Computed values

BaBiGeKMg₂ (space group Pmma), temperature: 300 | Boltzmann equation in PET-MAD, on a structure that the potential relaxed and DFT didn't | mean lattice thermal conductivity at 300 K by the Boltzmann equation in a learned potential: 1.86 W/(m K) | lattice thermal conductivity in its best direction at 300 K by the Boltzmann equation in a learned potential: 2.34 W/(m K) | lattice thermal conductivity in its worst direction at 300 K by the Boltzmann equation in a learned potential: 1.15 W/(m K) | ratio of the best direction's lattice thermal conductivity to the worst's at 300 K by the Boltzmann equation in a learned potential: 2.04 | mean lattice thermal conductivity with one isotope of each element at 300 K by the Boltzmann equation in a learned potential: 1.89 W/(m K) | mean width of the phonons, as a share of their frequency, at 300 K by the Boltzmann equation in a learned potential: 1.77 %
monoclinic HfO2 (space group P21/c), (11-1) surface | DFT (r2SCAN) | surface energy: 1.26 J/m2